First-principles data

## (112̄0)-oriented AlZnPS surface (R3m), thickness t = 9.6 Å
DFT-LDA results
calculated smallest direct gap: 1.966 eV

## SnCaO₃, (110) surface slab, approximately 12 Å thick, indexed in the ordered unit cell, with Ba on the outermost Ca sites
GGA-PBEsol results
remark: doubtful: the cells may differ in a second way, such as a distortion that only some of them made, so their differences needn't come from the stated change
calculated smallest direct gap: 2.170 eV

## Hg₂MgTe₃ (Imm2)
r²SCAN results
calculated smallest direct gap: 0.571 eV

## Sr5N2Se2 (C2/m), (100) surface, 11.5 Å film
GGA-PBEsol results
calculated smallest direct gap: 0.925 eV

## β-SrCN2 (R-3m), (11-20) surface, 7.9 Å film
N12-SX results
calculated smallest direct gap: 3.682 eV

## CdBr₂ (R3̄m), 2D slab, 2 monolayers
HSE12s results
calculated smallest direct gap: 4.459 eV
hole mass (harmonic mean over directions): 0.982 m_e

## TaZn₂N₃ (Cmc2₁)
HSE results
calculated smallest direct gap: 3.675 eV

## (100)-oriented ordered Mg₀.₅Cd₀.₅O surface (Pmmn), thickness t = 9.4 Å
HISS results
calculated smallest direct gap: 2.366 eV